| crystal | case | method | remark | Mo-O bond length in the transition state (breaking bond) [Å] | ν$_{imag}$ of the transition state (magnitude, slab frozen) [cm-1] | Q$_{ads}$^TS (Bader, net) [e] |
|---|---|---|---|---|---|---|
| the reaction MoO2Br2* → MoOBr2* + O* on Si-terminated Mo3Si(110) precovered with 7.4 CH3 per nm² | 1.35 nm² cell | rev-vdW-DF2 | the layer has a lower arrangement that the search missed; the layer rearranges into a higher form than its reference, and a lower one may exist | 2.60 | 79 | -2.90 |